DFT results

Crystal & Case & Method & Remark & Change in adsorption energy from the clean surface (positive if weaker) [eV] \\
\hline
Zn adatom on Mo(110) precovered with 14.3 Zn atoms per nm² & 1.75 nm² surface supercell & optB88-vdW//rev-vdW-DF2 & the same calculation in rev-vdW-DF2 missed its lab check on clean surfaces; the clean surface's cell may differ in width & 0.77 \\
SiHCl₃ adsorbate on the Si termination of Mo₃Si(110) with an existing PF₃ adlayer (3.7 PF₃ nm⁻²) & 1.35 nm² surface supercell & RPBE//rev-vdW-DF2 & the same calculation in rev-vdW-DF2 missed its lab check on clean surfaces; it binds differently on the clean surface & 0.33 \\
COOH on the Ru(0001) surface at a 2,3-dimethyl-1,3-butadiene precoverage of 1.3 molecules nm⁻² & 1.59 nm² cell, dmbd: 2,3-dimethylbutadiene & r²SCAN+rVV10//rev-vdW-DF2 & the same calculation in rev-vdW-DF2 missed its lab check on clean surfaces; the clean surface's cell may differ in width & -0.26 \\
Ir(MeCp)(cod) adsorbed on Ir(211) precovered with 5.5 H per nm² & 1.82 nm² cell, cod: 1,5-cyclooctadiene & r²SCAN+rVV10//rev-vdW-DF2 & the same calculation in rev-vdW-DF2 missed its lab check on clean surfaces; an adsorbate's ring lies on the surface, and has nearly left its metal; it binds differently on the clean surface & 1.36 \\
CHOH adsorbed on Rh(111) precovered with 1.3 (Cp) per nm² & 1.57 nm² cell & rev-vdW-DF2 & this method missed its lab check on clean surfaces; the clean surface's cell may differ in width & 0.00 \\